We ran r2SCAN with half a core hole on an O atom (of a hydroxyl; neighbours In at 2.09 Å (which has 5 O), In at 2.28 Å (6 O), In at 2.41 Å (6 O); H at 0.972 Å; 0.97 Å from the defect) at interstitial H (charge +1; as a hydroxyl; nearest metals In at 2.5 Å, In at 2.5 Å, In at 2.8 Å, In at 3.0 Å and In at 3.3 Å) in amorphous In-Ga-Zn oxide (In:Ga:Zn = 4:1:1) (1 eV broadening, energy scale calibrated to ZnO's measured peak) (remark: such values missed their lab check; a learned potential made the glass) and found that its onset of the O K-edge absorption (where the cross-section reaches 0.25 Mb) is 533.30 eV, its centroid of the O K-edge absorption (over 528 to 548 eV) is 539.90 eV, its peak energy of the O K-edge absorption (1st of 2 peaks) is 536.4 eV and its peak energy of the O K-edge absorption (2nd of 2 peaks) is 540.4 eV.
When an O atom (neighbours Ga at 1.84 Å (which has 4 O), Ga at 1.85 Å (4 O), Zn at 1.93 Å (4 O); 3.76 Å from the defect) at an O vacancy (charge +2; the missing O was bonded to 2 Ga and 1 Zn; nearest metals Ga at 1.9 Å, Zn at 2.0 Å, Ga at 2.7 Å, Ga at 3.3 Å and Zn at 3.4 Å) in gallium zinc oxide (amorphous, 1 Ga per 1 Zn) (1 eV broadening, energies calibrated against the measured ZnO peak) is calculated with r2SCAN with half a core hole (remark: such values missed their lab check; a learned potential made the glass), the onset of the O K-edge absorption (where the cross-section reaches 0.25 Mb) is 533.08 eV, the centroid of the O K-edge absorption (over 528 to 548 eV) is 539.15 eV, the peak energy of the O K-edge absorption (1st of 2 peaks) is 537.3 eV and the peak energy of the O K-edge absorption (2nd of 2 peaks) is 544.9 eV.
We ran LAK with a full core hole on r2SCAN geometries on an O atom (neighbours Ga at 1.91 Å (which has 4 O), Ga at 2.00 Å (5 O), In at 2.18 Å (5 O), In at 2.33 Å (6 O)) in amorphous In-Ga oxide (In:Ga = 1:5) (defect-free, quenched sample 5, 1 eV broadening, energy scale calibrated to ZnO's measured peak) (remark: such values missed their lab check; a learned potential made the glass) and found that its onset of the O K-edge absorption (where the cross-section reaches 0.25 Mb) is 532.72 eV, its centroid of the O K-edge absorption (over 528 to 548 eV) is 538.37 eV, its peak energy of the O K-edge absorption (1st of 4 peaks) is 534.3 eV, its peak energy of the O K-edge absorption (2nd of 4 peaks) is 536.2 eV, its peak energy of the O K-edge absorption (3rd of 4 peaks) is 538.0 eV and its peak energy of the O K-edge absorption (4th of 4 peaks) is 542.3 eV.
When an O atom (neighbours Zn at 1.98 Å (which has 4 O), In at 2.15 Å (5 O), In at 2.20 Å (5 O), In at 2.27 Å (6 O)) in amorphous indium gallium zinc oxide with an atomic ratio of In:Ga:Zn = 2:1:3 (melt-quench model no. 5, without defects, 1 eV smearing, energy calibration from the experimental ZnO peak position) is calculated with r2SCAN with a full core hole (remark: such values missed their lab check; a learned potential made the glass), the onset of the O K-edge absorption (where the cross-section reaches 0.25 Mb) is 531.76 eV, the centroid of the O K-edge absorption (over 528 to 548 eV) is 538.45 eV, the peak energy of the O K-edge absorption (1st of 3 peaks) is 533.4 eV, the peak energy of the O K-edge absorption (2nd of 3 peaks) is 538.3 eV and the peak energy of the O K-edge absorption (3rd of 3 peaks) is 543.8 eV.
We ran r2SCAN with half a core hole on an O atom (neighbours Ga at 1.79 Å (which has 4 O), Zn at 1.99 Å (5 O), In at 2.17 Å (6 O); 3.92 Å from the defect) at an O vacancy (charge 0; the missing O was bonded to 2 In, 1 Ga and 1 Zn; nearest metals In at 1.7 Å, Ga at 1.8 Å, Zn at 2.2 Å, In at 2.4 Å and In at 3.4 Å) in amorphous In-Ga-Zn oxide (In:Ga:Zn = 3:2:1) (1 eV broadening, energy scale calibrated to ZnO's measured peak) (remark: such values missed their lab check; a learned potential made the glass) and found that its onset of the O K-edge absorption (where the cross-section reaches 0.25 Mb) is 531.54 eV, its centroid of the O K-edge absorption (over 528 to 548 eV) is 538.69 eV, its peak energy of the O K-edge absorption (1st of 3 peaks) is 534.7 eV, its peak energy of the O K-edge absorption (2nd of 3 peaks) is 536.8 eV and its peak energy of the O K-edge absorption (3rd of 3 peaks) is 538.8 eV.
We ran r2SCAN with half a core hole on an O atom (neighbours Ga at 1.88 Å (which has 4 O), Ga at 1.94 Å (4 O), In at 2.23 Å (6 O), In at 2.31 Å (6 O)) in indium gallium oxide (amorphous, 1 In per 2 Ga) (melt-quench model no. 3, without defects, 1 eV smearing, energy calibration from the experimental ZnO peak position) (remark: such values missed their lab check; a learned potential made the glass) and found that its onset of the O K-edge absorption (where the cross-section reaches 0.25 Mb) is 533.03 eV, its centroid of the O K-edge absorption (over 528 to 548 eV) is 538.88 eV, its peak energy of the O K-edge absorption (1st of 2 peaks) is 534.6 eV and its peak energy of the O K-edge absorption (2nd of 2 peaks) is 537.4 eV.
We ran r2SCAN with a full core hole on the O atom (of those within 4 Å) whose 1s level changes most at an O vacancy (charge 0) in amorphous In-Ga-Zn oxide (In:Ga:Zn = 3:1:2) (remark: such values missed their lab check; a learned potential made the glass; some sites may ionize in a larger cell; some sites include a lasting rearrangement of the glass) and found that its onset of the O K-edge absorption (where the cross-section reaches 0.25 Mb, with 1 eV broadening, calibrated to ZnO's measured peak, mean over 24 sites) is 531.59 eV, its onset of the O K-edge absorption (where the cross-section reaches 0.25 Mb, with 1 eV broadening, calibrated to ZnO's measured peak, lowest of 24 sites) is 530.67 eV, its onset of the O K-edge absorption (where the cross-section reaches 0.25 Mb, with 1 eV broadening, calibrated to ZnO's measured peak, highest of 24 sites) is 532.60 eV, its scatter (1σ) of the onset of the O K-edge absorption (over 24 sites) is 0.50 eV, its onset of the O K-edge absorption (where the cross-section reaches 0.25 Mb, with 1 eV broadening, calibrated to ZnO's measured peak, mean over the 5 sites where it's bonded to 3 In and 1 Zn) is 531.20 eV and its onset of the O K-edge absorption (where the cross-section reaches 0.25 Mb, with 1 eV broadening, calibrated to ZnO's measured peak, mean over the 5 sites where it's bonded to 1 In, 1 Ga and 2 Zn) is 531.76 eV.
We ran LAK with a full core hole on r2SCAN geometries on an O atom (neighbours Ga at 1.83 Å (which has 4 O), Ga at 1.84 Å (4 O), Zn at 2.00 Å (4 O)) in amorphous Ga-Zn oxide (Ga:Zn = 5:1) (defect-free, quenched sample 5, 1 eV broadening, energy scale calibrated to ZnO's measured peak) (remark: such values missed their lab check; a learned potential made the glass) and found that its onset of the O K-edge absorption (where the cross-section reaches 0.25 Mb) is 532.81 eV, its centroid of the O K-edge absorption (over 528 to 548 eV) is 538.36 eV, its peak energy of the O K-edge absorption (1st of 2 peaks) is 534.9 eV and its peak energy of the O K-edge absorption (2nd of 2 peaks) is 538.6 eV.
When an O atom (neighbours Zn at 1.98 Å (which has 4 O), In at 2.08 Å (5 O), In at 2.15 Å (6 O)) in indium zinc oxide (amorphous, 5 In per 1 Zn) (melt-quench model no. 3, without defects, 1 eV smearing, energy calibration from the experimental ZnO peak position) is calculated with r2SCAN with half a core hole (remark: such values missed their lab check; a learned potential made the glass), the onset of the O K-edge absorption (where the cross-section reaches 0.25 Mb) is 531.05 eV, the centroid of the O K-edge absorption (over 528 to 548 eV) is 538.38 eV, the peak energy of the O K-edge absorption (1st of 3 peaks) is 533.4 eV, the peak energy of the O K-edge absorption (2nd of 3 peaks) is 536.7 eV and the peak energy of the O K-edge absorption (3rd of 3 peaks) is 545.2 eV.
When the mean spectrum of 8 random O atoms in indium zinc oxide (amorphous, 1 In per 2 Zn) (melt-quench model no. 3, without defects, 1 eV smearing, energy calibration from the experimental ZnO peak position) is calculated with r2SCAN with half a core hole (remark: such values missed their lab check; a learned potential made the glass), the onset of the O K-edge absorption (where the cross-section reaches 0.25 Mb) is 531.60 eV, the centroid of the O K-edge absorption (over 528 to 548 eV) is 538.74 eV, the peak energy of the O K-edge absorption (1st of 2 peaks) is 534.3 eV and the peak energy of the O K-edge absorption (2nd of 2 peaks) is 538.1 eV.
When an O atom (neighbours Zn at 1.93 Å (which has 4 O), In at 2.04 Å (5 O), In at 2.20 Å (6 O)) in amorphous indium gallium zinc oxide with an atomic ratio of In:Ga:Zn = 2:1:2 (melt-quench model no. 6, without defects, 1 eV smearing, energy calibration from the experimental ZnO peak position) is calculated with r2SCAN with a full core hole (remark: such values missed their lab check; a learned potential made the glass), the onset of the O K-edge absorption (where the cross-section reaches 0.25 Mb) is 531.22 eV, the centroid of the O K-edge absorption (over 528 to 548 eV) is 538.32 eV, the peak energy of the O K-edge absorption (1st of 4 peaks) is 532.9 eV, the peak energy of the O K-edge absorption (2nd of 4 peaks) is 535.2 eV, the peak energy of the O K-edge absorption (3rd of 4 peaks) is 542.8 eV and the peak energy of the O K-edge absorption (4th of 4 peaks) is 545.4 eV.
When an O atom (neighbours Zn at 1.90 Å (which has 4 O), Zn at 1.91 Å (4 O), Zn at 1.96 Å (4 O), In at 2.17 Å (6 O)) in indium zinc oxide (amorphous, 1 In per 3 Zn) (melt-quench model no. 5, without defects, 1 eV smearing, energy calibration from the experimental ZnO peak position) is calculated with r2SCAN with half a core hole (remark: such values missed their lab check; a learned potential made the glass), the onset of the O K-edge absorption (where the cross-section reaches 0.25 Mb) is 532.62 eV, the centroid of the O K-edge absorption (over 528 to 548 eV) is 539.17 eV, the peak energy of the O K-edge absorption (1st of 4 peaks) is 535.5 eV, the peak energy of the O K-edge absorption (2nd of 4 peaks) is 537.8 eV, the peak energy of the O K-edge absorption (3rd of 4 peaks) is 545.1 eV and the peak energy of the O K-edge absorption (4th of 4 peaks) is 547.3 eV.
When an O atom (of a hydroxyl; neighbours Zn at 1.99 Å (which has 4 O), Zn at 2.04 Å (4 O), Zn at 2.10 Å (5 O); H at 0.966 Å; 0.97 Å from the defect) at interstitial H (charge +1; as a hydroxyl; nearest metals Zn at 2.3 Å, Zn at 2.4 Å, Zn at 2.4 Å, Zn at 2.5 Å and Zn at 2.9 Å) in amorphous In-Zn oxide (In:Zn = 1:5) (1 eV broadening, energy scale calibrated to ZnO's measured peak) is calculated with LAK with a full core hole on r2SCAN geometries (remark: such values missed their lab check; a learned potential made the glass; includes a lasting rearrangement of the glass), the onset of the O K-edge absorption (where the cross-section reaches 0.25 Mb) is 533.25 eV, the centroid of the O K-edge absorption (over 528 to 548 eV) is 539.53 eV, the peak energy of the O K-edge absorption (1st of 5 peaks) is 535.4 eV, the peak energy of the O K-edge absorption (2nd of 5 peaks) is 538.7 eV, the peak energy of the O K-edge absorption (3rd of 5 peaks) is 540.2 eV and the peak energy of the O K-edge absorption (4th of 5 peaks) is 543.1 eV.
When a random O atom in low-density a-InGaZnO$_{4}$ (ρ = 5.24 g/cm³) (no defects introduced) is calculated with LAK with a full core hole on r2SCAN geometries (remark: such values missed their lab check; a learned potential made the glass), the onset of the O K-edge absorption (where the cross-section reaches 0.25 Mb, with 1 eV broadening, calibrated to ZnO's measured peak, mean over the 4 sites where it's bonded to 1 Ga and 2 Zn) is 532.07 eV, the onset of the O K-edge absorption (where the cross-section reaches 0.25 Mb, with 1 eV broadening, calibrated to ZnO's measured peak, mean over the 3 sites where it's bonded to 2 In and 1 Ga) is 531.82 eV, the onset of the O K-edge absorption (where the cross-section reaches 0.25 Mb, with 1 eV broadening, calibrated to ZnO's measured peak, mean over the 7 sites where it's bonded to 2 In and 2 Zn) is 531.77 eV, the onset of the O K-edge absorption (where the cross-section reaches 0.25 Mb, with 1 eV broadening, calibrated to ZnO's measured peak, mean over the 6 sites where it's bonded to 1 In and 2 Ga) is 532.17 eV, the onset of the O K-edge absorption (where the cross-section reaches 0.25 Mb, with 1 eV broadening, calibrated to ZnO's measured peak, mean over the 13 sites where it's bonded to 1 In, 1 Ga and 1 Zn) is 531.78 eV and the onset of the O K-edge absorption (where the cross-section reaches 0.25 Mb, with 1 eV broadening, calibrated to ZnO's measured peak, mean over the 3 sites where it's bonded to 1 In, 1 Ga and 2 Zn) is 532.06 eV.
When an O atom (neighbours Ga at 1.90 Å (which has 5 O), In at 2.16 Å (5 O), In at 2.17 Å (6 O); 3.92 Å from the defect) at an O vacancy (charge 0; the missing O was bonded to 1 In and 2 Ga; nearest metals Ga at 1.4 Å, Ga at 1.7 Å, In at 2.3 Å, Ga at 3.5 Å and Zn at 3.6 Å) in amorphous indium gallium zinc oxide with an atomic ratio of In:Ga:Zn = 2:3:1 (1 eV broadening, energies calibrated against the measured ZnO peak) is calculated with r2SCAN with a full core hole (remark: such values missed their lab check; a learned potential made the glass), the onset of the O K-edge absorption (where the cross-section reaches 0.25 Mb) is 531.90 eV, the centroid of the O K-edge absorption (over 528 to 548 eV) is 538.25 eV, the peak energy of the O K-edge absorption (1st of 3 peaks) is 533.7 eV, the peak energy of the O K-edge absorption (2nd of 3 peaks) is 537.5 eV and the peak energy of the O K-edge absorption (3rd of 3 peaks) is 541.9 eV.
When an O atom (neighbours Ga at 1.85 Å (which has 5 O), Zn at 1.90 Å (4 O), In at 2.21 Å (6 O)) in amorphous indium gallium zinc oxide with an atomic ratio of In:Ga:Zn = 2:1:1 (melt-quench model no. 8, without defects, 1 eV smearing, energy calibration from the experimental ZnO peak position) is calculated with r2SCAN with half a core hole (remark: such values missed their lab check; a learned potential made the glass), the onset of the O K-edge absorption (where the cross-section reaches 0.25 Mb) is 531.95 eV, the centroid of the O K-edge absorption (over 528 to 548 eV) is 538.75 eV and the peak energy of the O K-edge absorption (the only peak) is 538.7 eV.
We ran r2SCAN with half a core hole on an O atom (neighbours Ga at 1.88 Å (which has 4 O), Zn at 1.97 Å (4 O), Zn at 2.01 Å (3 O), Zn at 2.03 Å (4 O); 3.19 Å from the defect) at an O vacancy (charge +2; the missing O was bonded to 2 Ga and 1 Zn; nearest metals Zn at 2.3 Å, Ga at 2.9 Å, Ga at 2.9 Å, Zn at 3.0 Å and Zn at 3.2 Å) in amorphous Ga-Zn oxide (Ga:Zn = 1:5) (1 eV broadening, energy scale calibrated to ZnO's measured peak) (remark: such values missed their lab check; a learned potential made the glass; includes a lasting rearrangement of the glass) and found that its onset of the O K-edge absorption (where the cross-section reaches 0.25 Mb) is 532.31 eV, its centroid of the O K-edge absorption (over 528 to 548 eV) is 539.11 eV, its peak energy of the O K-edge absorption (1st of 4 peaks) is 534.2 eV, its peak energy of the O K-edge absorption (2nd of 4 peaks) is 536.5 eV, its peak energy of the O K-edge absorption (3rd of 4 peaks) is 538.5 eV and its peak energy of the O K-edge absorption (4th of 4 peaks) is 540.5 eV.
When an O atom (neighbours Ga at 1.94 Å (which has 4 O), In at 2.10 Å (5 O), In at 2.16 Å (6 O); 1.68 Å from the defect) at an O vacancy (charge +2; the missing O was bonded to 4 In; nearest metals In at 2.3 Å, In at 2.4 Å, In at 2.4 Å, Zn at 2.8 Å and In at 3.3 Å) in amorphous In-Ga-Zn oxide (In:Ga:Zn = 1:1:2) (1 eV broadening, energy scale calibrated to ZnO's measured peak) is calculated with r2SCAN with a full core hole (remark: such values missed their lab check; a learned potential made the glass; includes a lasting rearrangement of the glass), the onset of the O K-edge absorption (where the cross-section reaches 0.25 Mb) is 531.57 eV, the centroid of the O K-edge absorption (over 528 to 548 eV) is 538.55 eV, the peak energy of the O K-edge absorption (1st of 3 peaks) is 533.2 eV, the peak energy of the O K-edge absorption (2nd of 3 peaks) is 538.2 eV and the peak energy of the O K-edge absorption (3rd of 3 peaks) is 545.8 eV.
We ran r2SCAN with half a core hole on an O atom (of a hydroxyl; neighbours Zn at 2.13 Å (which has 4 O), In at 2.24 Å (6 O), In at 2.40 Å (5 O); H at 0.990 Å; 0.99 Å from the defect) at interstitial H (charge +1; as a hydroxyl; nearest metals Zn at 2.2 Å, In at 2.6 Å, In at 2.7 Å, In at 2.7 Å and In at 2.9 Å) in indium zinc oxide (amorphous, 1 In per 1 Zn) (1 eV broadening, energies calibrated against the measured ZnO peak) (remark: such values missed their lab check; a learned potential made the glass) and found that its onset of the O K-edge absorption (where the cross-section reaches 0.25 Mb) is 532.96 eV, its centroid of the O K-edge absorption (over 528 to 548 eV) is 539.68 eV, its peak energy of the O K-edge absorption (1st of 2 peaks) is 535.8 eV and its peak energy of the O K-edge absorption (2nd of 2 peaks) is 539.9 eV.
We ran r2SCAN with half a core hole on an O atom (neighbours Ga at 1.83 Å (which has 4 O), Zn at 1.97 Å (5 O), In at 2.05 Å (5 O); 3.6 Å from the defect) at an O vacancy (charge 0; the missing O was bonded to 2 Ga and 2 Zn; nearest metals Ga at 1.3 Å, Zn at 1.8 Å, Zn at 2.0 Å, Ga at 2.4 Å and Ga at 3.2 Å) in amorphous indium gallium zinc oxide with an atomic ratio of In:Ga:Zn = 1:2:1 (1 eV broadening, energies calibrated against the measured ZnO peak) (remark: such values missed their lab check; a learned potential made the glass; includes a lasting rearrangement of the glass) and found that its onset of the O K-edge absorption (where the cross-section reaches 0.25 Mb) is 532.24 eV, its centroid of the O K-edge absorption (over 528 to 548 eV) is 538.73 eV, its peak energy of the O K-edge absorption (1st of 2 peaks) is 534.0 eV and its peak energy of the O K-edge absorption (2nd of 2 peaks) is 536.7 eV.
We ran LAK with a full core hole on r2SCAN geometries on an O atom (neighbours Ga at 1.92 Å (which has 5 O), In at 2.11 Å (5 O), In at 2.23 Å (6 O), In at 2.40 Å (4 O); 2.73 Å from the defect) at an O vacancy (charge 0; the missing O was bonded to 2 In and 1 Ga; nearest metals Ga at 1.6 Å, In at 2.0 Å, In at 2.3 Å, In at 3.6 Å and In at 3.7 Å) in amorphous In-Ga oxide (In:Ga = 1:1) (1 eV broadening, energy scale calibrated to ZnO's measured peak) (remark: such values missed their lab check; a learned potential made the glass) and found that its onset of the O K-edge absorption (where the cross-section reaches 0.25 Mb) is 531.63 eV, its centroid of the O K-edge absorption (over 528 to 548 eV) is 538.34 eV, its peak energy of the O K-edge absorption (1st of 2 peaks) is 534.5 eV and its peak energy of the O K-edge absorption (2nd of 2 peaks) is 540.3 eV.
We ran r2SCAN with a full core hole on an O atom (neighbours Zn at 2.01 Å (which has 5 O), In at 2.15 Å (5 O), In at 2.22 Å (6 O), In at 2.24 Å (5 O)) in amorphous indium gallium zinc oxide with an atomic ratio of In:Ga:Zn = 4:2:3 (melt-quench model no. 5, without defects, 1 eV smearing, energy calibration from the experimental ZnO peak position) (remark: such values missed their lab check; a learned potential made the glass) and found that its onset of the O K-edge absorption (where the cross-section reaches 0.25 Mb) is 531.66 eV, its centroid of the O K-edge absorption (over 528 to 548 eV) is 538.40 eV, its peak energy of the O K-edge absorption (1st of 3 peaks) is 533.2 eV, its peak energy of the O K-edge absorption (2nd of 3 peaks) is 539.4 eV and its peak energy of the O K-edge absorption (3rd of 3 peaks) is 542.2 eV.
When an O atom (neighbours Ga at 1.81 Å (which has 4 O), Zn at 2.13 Å (4 O), In at 2.18 Å (6 O), In at 2.30 Å (6 O)) in amorphous indium gallium zinc oxide with an atomic ratio of In:Ga:Zn = 5:1:6 (quenched sample #7, defects: none, rearranged to lower energy, broadening: 1 eV, energy calibration: measured ZnO peak) is calculated with r2SCAN with a full core hole (remark: such values missed their lab check; a learned potential made the glass), the onset of the O K-edge absorption (where the cross-section reaches 0.25 Mb) is 532.33 eV, the centroid of the O K-edge absorption (over 528 to 548 eV) is 538.59 eV, the peak energy of the O K-edge absorption (1st of 2 peaks) is 534.0 eV and the peak energy of the O K-edge absorption (2nd of 2 peaks) is 540.5 eV.
When an O atom (neighbours Ga at 1.96 Å (which has 4 O), Zn at 2.02 Å (4 O), Ga at 2.07 Å (4 O), Zn at 2.10 Å (4 O); 2.48 Å from the defect) at an O vacancy (charge +2; the missing O was bonded to 1 Ga and 3 Zn; nearest metals Ga at 2.1 Å, Zn at 2.3 Å, Zn at 2.4 Å, Zn at 2.5 Å and Zn at 3.2 Å) in gallium zinc oxide (amorphous, 1 Ga per 2 Zn) (1 eV broadening, energies calibrated against the measured ZnO peak) is calculated with r2SCAN with a full core hole (remark: such values missed their lab check; a learned potential made the glass), the onset of the O K-edge absorption (where the cross-section reaches 0.25 Mb) is 532.40 eV, the centroid of the O K-edge absorption (over 528 to 548 eV) is 538.31 eV, the peak energy of the O K-edge absorption (1st of 3 peaks) is 534.4 eV, the peak energy of the O K-edge absorption (2nd of 3 peaks) is 536.2 eV and the peak energy of the O K-edge absorption (3rd of 3 peaks) is 543.7 eV.
We ran r2SCAN with a full core hole on an O atom (neighbours Ga at 1.82 Å (which has 4 O), Zn at 1.94 Å (4 O), Zn at 2.10 Å (5 O)) in amorphous In-Ga-Zn oxide (In:Ga:Zn = 5:1:3) (defect-free, quenched sample 5, 1 eV broadening, energy scale calibrated to ZnO's measured peak) (remark: such values missed their lab check; a learned potential made the glass) and found that its onset of the O K-edge absorption (where the cross-section reaches 0.25 Mb) is 531.66 eV, its centroid of the O K-edge absorption (over 528 to 548 eV) is 538.27 eV, its peak energy of the O K-edge absorption (1st of 2 peaks) is 535.0 eV and its peak energy of the O K-edge absorption (2nd of 2 peaks) is 537.5 eV.
We ran r2SCAN with half a core hole on an O atom (neighbours Ga at 1.83 Å (which has 4 O), Zn at 1.85 Å (3 O), Zn at 2.01 Å (4 O); 2.59 Å from the defect) at an O vacancy (charge 0; the missing O was bonded to 2 Ga and 1 Zn; nearest metals Ga at 1.5 Å, Ga at 1.6 Å, Zn at 2.4 Å, Ga at 3.3 Å and Zn at 3.5 Å) in amorphous indium gallium zinc oxide with an atomic ratio of In:Ga:Zn = 1:3:6 (1 eV broadening, energies calibrated against the measured ZnO peak) (remark: such values missed their lab check; a learned potential made the glass) and found that its onset of the O K-edge absorption (where the cross-section reaches 0.25 Mb) is 531.81 eV, its centroid of the O K-edge absorption (over 528 to 548 eV) is 539.06 eV, its peak energy of the O K-edge absorption (1st of 3 peaks) is 535.2 eV, its peak energy of the O K-edge absorption (2nd of 3 peaks) is 537.6 eV and its peak energy of the O K-edge absorption (3rd of 3 peaks) is 543.5 eV.
When an O atom (neighbours Ga at 2.04 Å (which has 6 O), In at 2.12 Å (5 O), In at 2.19 Å (6 O), In at 2.26 Å (7 O)) in amorphous In-Ga oxide (In:Ga = 2:1) (defect-free, quenched sample 2, 1 eV broadening, energy scale calibrated to ZnO's measured peak) is calculated with LAK with a full core hole on r2SCAN geometries (remark: such values missed their lab check; a learned potential made the glass), the onset of the O K-edge absorption (where the cross-section reaches 0.25 Mb) is 532.13 eV, the centroid of the O K-edge absorption (over 528 to 548 eV) is 538.11 eV, the peak energy of the O K-edge absorption (1st of 3 peaks) is 534.5 eV, the peak energy of the O K-edge absorption (2nd of 3 peaks) is 538.9 eV and the peak energy of the O K-edge absorption (3rd of 3 peaks) is 540.8 eV.
We ran LAK with a full core hole on r2SCAN geometries on an O atom (neighbours Ga at 1.82 Å (which has 4 O), Ga at 1.84 Å (4 O), Ga at 1.99 Å (5 O)) in gallium zinc oxide (amorphous, 2 Ga per 1 Zn) (melt-quench model no. 3, without defects, 1 eV smearing, energy calibration from the experimental ZnO peak position) (remark: such values missed their lab check; a learned potential made the glass) and found that its onset of the O K-edge absorption (where the cross-section reaches 0.25 Mb) is 532.88 eV, its centroid of the O K-edge absorption (over 528 to 548 eV) is 538.96 eV, its peak energy of the O K-edge absorption (1st of 3 peaks) is 534.4 eV, its peak energy of the O K-edge absorption (2nd of 3 peaks) is 536.4 eV and its peak energy of the O K-edge absorption (3rd of 3 peaks) is 540.4 eV.
When an O atom (of a hydroxyl; neighbours In at 2.21 Å (which has 5 O), In at 2.25 Å (6 O), In at 2.45 Å (6 O); H at 0.975 Å; 0.98 Å from the defect) at interstitial H (charge +1; as a hydroxyl; nearest metals In at 2.6 Å, In at 2.6 Å, In at 2.6 Å, In at 2.7 Å and Zn at 2.8 Å) in amorphous In-Zn oxide (In:Zn = 2:1) (1 eV broadening, energy scale calibrated to ZnO's measured peak) is calculated with r2SCAN with half a core hole (remark: such values missed their lab check; a learned potential made the glass; includes a lasting rearrangement of the glass), the onset of the O K-edge absorption (where the cross-section reaches 0.25 Mb) is 532.85 eV, the centroid of the O K-edge absorption (over 528 to 548 eV) is 539.76 eV, the peak energy of the O K-edge absorption (1st of 3 peaks) is 536.2 eV, the peak energy of the O K-edge absorption (2nd of 3 peaks) is 539.0 eV and the peak energy of the O K-edge absorption (3rd of 3 peaks) is 545.7 eV.
When an O atom (neighbours Ga at 1.84 Å (which has 4 O), In at 2.05 Å (5 O), Zn at 2.06 Å (5 O)) in amorphous indium gallium zinc oxide with an atomic ratio of In:Ga:Zn = 1:4:1 (quenched sample #6, defects: none, rearranged to lower energy, broadening: 1 eV, energy calibration: measured ZnO peak) is calculated with r2SCAN with half a core hole (remark: such values missed their lab check; a learned potential made the glass), the onset of the O K-edge absorption (where the cross-section reaches 0.25 Mb) is 531.61 eV, the centroid of the O K-edge absorption (over 528 to 548 eV) is 538.99 eV, the peak energy of the O K-edge absorption (1st of 4 peaks) is 536.2 eV, the peak energy of the O K-edge absorption (2nd of 4 peaks) is 539.5 eV, the peak energy of the O K-edge absorption (3rd of 4 peaks) is 542.2 eV and the peak energy of the O K-edge absorption (4th of 4 peaks) is 545.4 eV.
We ran LAK with a full core hole on r2SCAN geometries on an O atom (neighbours Zn at 2.03 Å (which has 5 O), In at 2.11 Å (5 O), In at 2.16 Å (6 O), In at 2.28 Å (7 O)) in amorphous indium gallium zinc oxide with an atomic ratio of In:Ga:Zn = 10:1:1 (melt-quench model no. 6, without defects, 1 eV smearing, energy calibration from the experimental ZnO peak position) (remark: such values missed their lab check; a learned potential made the glass) and found that its onset of the O K-edge absorption (where the cross-section reaches 0.25 Mb) is 531.33 eV, its centroid of the O K-edge absorption (over 528 to 548 eV) is 538.62 eV, its peak energy of the O K-edge absorption (1st of 3 peaks) is 533.8 eV, its peak energy of the O K-edge absorption (2nd of 3 peaks) is 538.3 eV and its peak energy of the O K-edge absorption (3rd of 3 peaks) is 545.6 eV.
When an O atom (neighbours Ga at 1.79 Å (which has 4 O), Ga at 1.88 Å (5 O), Ga at 1.92 Å (6 O)) in Ga$_{2}$O$_{3}$ in the amorphous state (melt-quench model no. 5, without defects, 1 eV smearing, energy calibration from the experimental ZnO peak position) is calculated with r2SCAN with half a core hole (remark: such values missed their lab check; a learned potential made the glass), the onset of the O K-edge absorption (where the cross-section reaches 0.25 Mb) is 533.29 eV, the centroid of the O K-edge absorption (over 528 to 548 eV) is 539.74 eV, the peak energy of the O K-edge absorption (1st of 3 peaks) is 536.0 eV, the peak energy of the O K-edge absorption (2nd of 3 peaks) is 539.5 eV and the peak energy of the O K-edge absorption (3rd of 3 peaks) is 542.2 eV.